First-principles data

Q: What does scalar-relativistic r²SCAN give for an isolated neutral Cu–Br atom pair (for the lowest state found, signed by the polarity of the bromine end)?
A: The dipole moment μ at an interatomic distance of 0.25 Å is 4.96 D, the dipole moment μ at an interatomic distance of 0.3 Å is 0.73 D, the dipole moment μ at an interatomic distance of 0.35 Å is 0.75 D, the dipole moment μ at an interatomic distance of 0.4 Å is 1.01 D, the dipole moment μ at an interatomic distance of 0.45 Å is 3.84 D and the dipole moment μ at an interatomic distance of 0.5 Å is 2.22 D.

Task: estimate the ωB97M-V without VV10//ωB97X-D3(BJ) result for gaseous WF6(SMe2) (name: (dimethyl sulfide)hexafluorotungsten).
Answer: electric dipole moment 5.91 D

Q: What does ωB97X-D3(BJ) give for gaseous Ti(SiH2F)F3?
A: The electric dipole moment is 1.11 D.

Q: What does PBE0-D3(BJ) give for gaseous [AlMe2(OAc)]2?
A: The electric dipole moment is 1.71 D, the highest occupied molecular orbital eigenvalue, ε_HOMO is -7.03 eV, the calculated energy difference between the LUMO and the HOMO is 6.20 eV, the vibrational zero-point energy is 652.8 kJ/mol, the standard-state entropy at 298 K is 644 J/(mol K) and the strongest IR band position (harmonic) is 1700 cm⁻¹.

Task: estimate the scalar-relativistic r²SCAN result for an isolated neutral Be–K atom pair (for the lowest state found, signed by the polarity of the potassium end).
Answer: dipole moment μ at an interatomic distance of 2.2 Å 7.00 D, dipole moment μ at an interatomic distance of 2.4 Å 7.27 D, dipole moment μ at an interatomic distance of 2.6 Å 3.01 D, dipole moment μ at an interatomic distance of 2.8 Å 3.42 D and dipole moment μ at an interatomic distance of 3 Å 3.69 D

Q: What does ωB97X-D3(BJ) give for gaseous Ga(HCOO)(CH3)2?
A: The electric dipole moment is 0.29 D.

Task: estimate the scalar-relativistic r²SCAN result for an isolated neutral Ar–Cd atom pair (for the lowest state found, signed by the polarity of the cadmium end) (remark: the basis may hold a barely bound electron too tightly).
Answer: dipole moment μ at an interatomic distance of 0.45 Å -3.58 D

Task: estimate the ωB97M-V without VV10//ωB97X-D3(BJ) result for gaseous RhCp(thf) (name: (cyclopentadienyl)(tetrahydrofuran)rhodium).
Answer: electric dipole moment 4.42 D

Q: What does ωB97M-V without VV10//ωB97X-D3(BJ) give for gaseous B(OEt) (name: ethoxoboron)?
A: The electric dipole moment is 4.33 D.

Q: What does scalar-relativistic r²SCAN give for an isolated neutral Al–Kr atom pair (for the lowest state found, signed by the polarity of the krypton end)?
A: The dipole moment μ at an interatomic distance of 0.5 Å is 2.31 D, the dipole moment μ at an interatomic distance of 0.6 Å is 2.17 D, the dipole moment μ at an interatomic distance of 0.7 Å is 3.32 D, the dipole moment μ at an interatomic distance of 0.8 Å is 3.46 D, the dipole moment μ at an interatomic distance of 0.9 Å is 5.04 D and the dipole moment μ at an interatomic distance of 1 Å is 5.21 D.

Task: estimate the ωB97M-V without VV10//ωB97X-D3(BJ) result for gaseous CHBr2 (name: dibromomethyl radical).
Answer: electric dipole moment 0.70 D

Task: estimate the ωB97M-V without VV10//ωB97X-D3(BJ) result for gaseous Rh(NO) (name: nitrosylrhodium).
Answer: electric dipole moment 3.17 D

Task: estimate the PBE0-D3(BJ) result for gaseous SbMe2(hmds) (hmds: bis(trimethylsilyl)amido).
Answer: electric dipole moment 0.76 D, highest occupied molecular orbital eigenvalue, ε_HOMO -6.45 eV, calculated energy difference between the LUMO and the HOMO 6.15 eV, vibrational zero-point energy 792.7 kJ/mol, standard-state entropy at 298 K 632 J/(mol K) and strongest IR band position (harmonic) 949 cm⁻¹

Task: estimate the scalar-relativistic r²SCAN result for an isolated neutral Cu–Cs atom pair (for the lowest state found, signed by the polarity of the cesium end).
Answer: dipole moment μ at an interatomic distance of 1.4 Å 6.08 D, dipole moment μ at an interatomic distance of 1.5 Å 6.28 D, dipole moment μ at an interatomic distance of 1.6 Å 6.41 D, dipole moment μ at an interatomic distance of 1.8 Å 6.55 D, dipole moment μ at an interatomic distance of 2 Å 6.66 D and dipole moment μ at an interatomic distance of 2.2 Å 6.85 D

Task: estimate the PBE0-D3(BJ) result for gaseous Al(CH3CH(CH2)CH3)2(Me-amd) (Me-amd: N,N'-dimethylacetamidinate).
Answer: μ 3.49 D, orbital energy of the HOMO, ε_HOMO -6.30 eV, calculated ε_LUMO − ε_HOMO 5.90 eV, E_ZPE 983.0 kJ/mol and S_m° (T = 298 K) 630 J/(mol K)

Task: estimate the PBE0-D3(BJ) result for gaseous CrO.
Answer: electric dipole moment 4.11 D, highest occupied molecular orbital eigenvalue, ε_HOMO -6.02 eV, calculated energy difference between the LUMO and the HOMO 3.18 eV, vibrational zero-point energy 5.3 kJ/mol, standard-state entropy at 298 K 238 J/(mol K) and strongest IR band position (harmonic) 880 cm⁻¹

Task: estimate the PBE0-D3(BJ) result for gaseous AlMe2(NHiPr).
Answer: electric dipole moment 0.38 D, highest occupied molecular orbital eigenvalue, ε_HOMO -6.57 eV, calculated energy difference between the LUMO and the HOMO 6.17 eV, vibrational zero-point energy 476.9 kJ/mol, standard-state entropy at 298 K 439 J/(mol K) and strongest IR band position (harmonic) 780 cm⁻¹

Task: estimate the ωB97X-D3(BJ) result for gaseous MoO(NH2NH)(OH)Br2.
Answer: electric dipole moment 5.58 D

Task: estimate the ωB97M-V without VV10//ωB97X-D3(BJ) result for gaseous Ir(CO)(NO) (name: carbonyl(nitrosyl)iridium).
Answer: electric dipole moment 1.96 D

Q: What does ωB97X-D3(BJ) give for gaseous Rh(SiH2Cl)Cl2(CO)2?
A: The electric dipole moment is 4.09 D.

Task: estimate the PBE0-D3(BJ) result for gaseous Cu(acac)(C2H4) (acac: acetylacetonato).
Answer: electric dipole moment 0.21 D, highest occupied molecular orbital eigenvalue, ε_HOMO -6.43 eV, calculated energy difference between the LUMO and the HOMO 5.51 eV, vibrational zero-point energy 437.9 kJ/mol, standard-state entropy at 298 K 447 J/(mol K) and strongest IR band position (harmonic) 1653 cm⁻¹

Q: What does scalar-relativistic r²SCAN give for an isolated neutral O–S atom pair (for the lowest state found, signed by the polarity of the sulfur end)?
A: The dipole moment μ at an interatomic distance of 0.35 Å is -4.47 D, the dipole moment μ at an interatomic distance of 0.4 Å is -4.43 D, the dipole moment μ at an interatomic distance of 0.45 Å is -4.43 D, the dipole moment μ at an interatomic distance of 0.5 Å is -4.47 D, the dipole moment μ at an interatomic distance of 0.6 Å is -3.08 D and the dipole moment μ at an interatomic distance of 0.7 Å is -1.62 D.

Task: estimate the ωB97M-V without VV10//ωB97X-D3(BJ) result for gaseous Hf(NMe2)(OH)2 (name: (dimethylamido)dihydroxohafnium).
Answer: electric dipole moment 0.77 D

Q: What does PBE0-D3(BJ) give for gaseous Rh(MeCp)(chd) (chd: 1,3-cyclohexadiene)?
A: The electric dipole moment is 0.49 D, the highest occupied molecular orbital eigenvalue, ε_HOMO is -5.53 eV, the calculated energy difference between the LUMO and the HOMO is 5.29 eV, the vibrational zero-point energy is 622.9 kJ/mol, the standard-state entropy at 298 K is 451 J/(mol K) and the strongest IR band position (harmonic) is 3024 cm⁻¹.